Calculated properties

Formula; Case; Functional; Remark; Result
OH-terminated SiO2(101) (α-cristobalite, single silanols, 4.9 OH nm⁻²); etch step (*O)3SiBr + HF(g) → (*O)2SiBrF + *OH (HF breaking the Si-O back bond), 1.63 nm² supercell; HSE06-D3(BJ)//r²SCAN+rVV10; -; "calculated gap of the thin slab with its surface states (before the step) 7.19 eV; highest occupied level of the slab (before the step, relative to vacuum) -8.63 eV; lowest unoccupied level of the slab (before the step, relative to vacuum) -1.44 eV; calculated gap of the thin slab with its surface states (with the products adsorbed) 7.27 eV"
Si(100)-(2×1), with one F on each dimer atom; "etch step (*O)(*Si)(*SiF)SiF + HF(g) → (*Si)(*SiF)SiF2···*OH (HF adding across the Si-O back bond; O inserted in one of its back bonds), 1.18 nm² cell"; r²SCAN+rVV10; its k-points omit Γ, so the gap may be too wide; "calculated gap of the thin slab with its surface states (before the step) 1.66 eV; calculated gap of the thin slab with its surface states (at the transition state) 1.63 eV; calculated gap of the thin slab with its surface states (with the products adsorbed) 1.54 eV"